Compound & Space group & System & Method & Remark & Result \\
\hline
Mo$_{3}$Ta$_{3}$C$_{4}$ & P3m1 & - & GGA-PBE & - & volume per atom 12 Å^3/atom \\
ordered Sc$_{0.6}$In$_{0.2}$Al$_{0.2}$N & R3m & - & DFT-LDA & - & hole conductivity effective mass (directional harmonic mean) 0.595 m0 \\
Ti$_{2}$PbSrO$_{6}$ & I$\bar{4}$2m & - & PBE+U & doubtful & CBM effective mass 0.79 m0 \\
SnAg$_{2}$Li & Fm$\bar{3}$m & in the LiPd$_{2}$Sn lattice & RPBE & - & mean density of states in a window of roughly ±0.2 eV centred on E$_{F}$ 0.215 states/eV per atom; average Fermi velocity 12.69 10⁵ m/s \\